First-principles data

We ran r²SCAN on La4Ir3Ge [Pmm2] and found that its energy of formation is -0.83 eV/atom.
We ran HSE06 on Y3Ru2Pb [P4/mmm] and found that its volume is 22.2 Å³/atom.